Q: What does the study of adsorption in BEEF-vdW (on RPBE's structures) give for the (110) face of Zr5Te4 (I4/m, tetragonal) (slab: large)?
A: The BEEF-vdW error estimate for E_ads(H) is 0.14 eV, the BEEF-vdW error estimate for E_ads(N) is 0.48 eV and the Bayesian error estimate (BEEF-vdW) for the difference in hydrogen and nitrogen adsorption energies is 0.35 eV.

Q: What does the study of adsorption in BEEF-vdW (on RPBE's structures) give for the (001) face of Rh2CsAs2 (I4/mmm, tetragonal)?
A: The BEEF-vdW error estimate for E_ads(H) is 0.11 eV, the BEEF-vdW error estimate for E_ads(S) is 0.16 eV and the Bayesian error estimate (BEEF-vdW) for the difference in hydrogen and sulfur adsorption energies is 0.18 eV.

Q: What does the study of adsorption in BEEF-vdW (on RPBE's structures) give for the (101) face of VTi4Si3 (I4/mcm, tetragonal)?
A: The BEEF-vdW error estimate for E_ads(H) is 0.07 eV, the σ(E_ads) of OH from the BEEF-vdW ensemble is 0.26 eV and the BEEF-vdW ensemble spread of the difference between the H* and OH* binding energies is 0.20 eV.

Q: What does the study of adsorption in BEEF-vdW (on RPBE's structures) give for the (001) face of Fe4NbTi5 (P4/mmm, tetragonal)?
A: The BEEF-vdW error estimate for E_ads(H) is 0.09 eV, the σ(E_ads) of OH from the BEEF-vdW ensemble is 0.24 eV and the BEEF-vdW ensemble spread of the difference between the H* and OH* binding energies is 0.15 eV.

Q: What does the study of adsorption in BEEF-vdW (on RPBE's structures) give for the (101) face of nisbite (NiSb2)?
A: The BEEF-vdW error estimate for E_ads(H) is 0.16 eV, the BEEF-vdW error estimate for E_ads(S) is 0.13 eV and the Bayesian error estimate (BEEF-vdW) for the difference in hydrogen and sulfur adsorption energies is 0.11 eV.

Q: What does the study of adsorption in BEEF-vdW (on RPBE's structures) give for the (10-10) face of GaNb2C MAX phase (P6_3/mmc, hexagonal)?
A: The BEEF-vdW error estimate for E_ads(H) is 0.07 eV.

Q: What does the study of adsorption in BEEF-vdW (on RPBE's structures) give for the (11-1) surface of Ti5VC3 (C2/m)?
A: The BEEF-vdW error estimate for E_ads(H) is 0.11 eV.

Q: What does the study of adsorption in BEEF-vdW (on RPBE's structures) give for the (110) face of GaZrAu2 (Fm-3m, cubic) (slab: large)?
A: The BEEF-vdW error estimate for E_ads(H) is 0.25 eV.